Computed values

compound  system  method  remark  isotropic ⁶⁹Ga hyperfine coupling a [MHz]  axial ⁶⁹Ga hyperfine coupling b (A∥ = a + 2b) [MHz]
hexagonal GaN  Ca–Ca defect pair (Ca_Ga–Ca_Ga), charge -1, spin 1/2, about Cs symmetry, nucleus: Ga with 4 N at 1.91 to 1.94 Å, 1.91 Å from the atom with the most spin, mean of 2 alike  DD-PBE0 on HSE06 geometries  the isotropic part lacks core polarization  -94.4  -1.52